[GGA-PBEsol] ferroelectric LiTaO3 (R3c), (11-20) facet, 7.7 Å film: theoretical min. direct gap = 3.186 eV [experiment: bulk LiTaO3 (R3c): smallest direct gap = 4.9 eV (298 K)]